AlP in F-43m, Frank partial of interstitial type, partial with b = 1/3⟨111⟩ bounding a (111) stacking fault, ξ ∥ ⟨110⟩, lowest-energy core of those found, dipole supercell with cores 19 Å apart
functional: r2SCAN
remark: not checked against measurements
smallest Al-P bond distance at the P core of the dislocation: 2.28 Å
maximum Al–P bond length at the P core: 2.66 Å
length of the shortest phosphorus-phosphorus bond at the P core: 2.19 Å
longest P–P bond length in the P dislocation core: 2.25 Å